First-principles data

At the DFT (r2SCAN) level, a neutral La vacancy (site 2 of 4) in La9AlSn2 (P4/mmm) (24-atom cell) shows an electronic density of states near the Fermi level (within about 0.4 eV) of 1.148 states/eV per atom.